DFT results

adsorbed N(CH₃)₂ on the Al-terminated ZrAl₃(110) slab in the D0₂₃ structure; rev-vdW-DF2; shortest N-Al distance (adsorbate N, surface Al): 2.01 angstrom; d(C–H) in the adsorbate: 1.10 angstrom; d(C–N) in the adsorbate: 1.49 angstrom